Computed values

At the r2SCAN+rVV10 level, the point defect F_{i} in wurtzite MgTe shows a ΔM_tot of the cell on adding one F atom of 1 μ_B.
According to r2SCAN, the point defect F_{i} in ZrMoN [No. 129] has a ΔM_tot of the cell on adding one F atom of 0.00 μ_B.
At the r2SCAN level, the point defect F_{i} in SrGd2O4 [No. 62] shows a ΔM_tot of the cell on adding one F atom of 1 μ_B.
At the PBEsol level, interstitial F in TaNb4C4 [I4/m] shows a ΔM_tot of the cell on adding one F atom of 0.00 μ_B.
According to r2SCAN, the point defect F_{i} in ordered In0.5Ga0.5O [No. 166] has a ΔM_tot of the cell on adding one F atom of 0.00 μ_B.